Calculations on O on the C site in CN3Ti4 (space group R-3m) (1 in 4) with DFT (r2SCAN) yield a density of states within about 0.4 eV of the Fermi level of 0.385 states/eV per atom.
Calculations on a (11-20)-oriented 1T-PtTe2 surface (8.1 Å film) with DFT (LDA) yield a mean distance to the nearest neighbour of 2.583 Å, a distance between the film's outermost nuclei of 5.959 Å and a shortest distance between two atoms of 2.560 Å.
With DFT (PBEsol), we obtain for the (110) surface of TaRu2Al (space group P4/mmm) (4.4 Å film) a mean distance to the nearest neighbour of 2.555 Å, a distance between the film's outermost nuclei of 2.314 Å and a shortest distance between two atoms of 2.542 Å.
Calculations on N3Nb4Ta2 (space group C2/m) with SCAN yield a density of states within about 0.4 eV of the Fermi level of 0.375 states/eV per atom.
Calculations on O on the N site in NNbTa (space group P4/nmm) (1 in 8) with DFT (PBEsol) yield a density of states within about 0.4 eV of the Fermi level of 0.568 states/eV per atom.
With DFT (PBEsol), we obtain for a (100)-oriented MnPV surface (space group P4/nmm) (8.7 Å film) (remark: doubtful: it includes the strain energy of another functional's geometry) a surface energy of 2.48 J/m².
With DFT (PBE), we obtain for Sb on the As site in AlAs (1 in 16) a substitution energy of 0.82 eV.
Calculations on a neutral O vacancy (5-fold site) in MgTiO3 (space group C2/m) (30-atom cell, from the pure elements) with DFT (r2SCAN) yield a defect formation energy of 6.48 eV.
With SCAN, we obtain for a (100)-oriented TaV surface (space group Cmmm) (9.6 Å film) a work function of 3.75 eV.
Calculations on Ga2SeTe (space group Cm) with DFT (r2SCAN) (remark: doubtful: it includes the strain energy of another functional's geometry) yield an energy of formation of -0.54 eV per atom.
Calculations on In substituting for Ag in Pt2AgZn (space group Pmmm) (under +1% of biaxial strain in the (100) plane ({100} on the underlying tetragonal axes), 1 in 8) with vdW-DF-C09 yield a density of states within about 0.4 eV of the Fermi level of 0.331 states/eV per atom.
With PET-MAD-S 1.6+D3(BJ) (machine-learned potential), we obtain for I8MgZn3 (space group P-3m1) an elastic constant C44 of 6.25 GPa, a highest zone-centre vibration of the computed cell of 232.6 cm⁻¹, an energy of mixing from MgI2 and ZnI2 in the P-3m1 structure of 2.531 meV/atom and a Poisson's ratio (Hill average) of 0.265.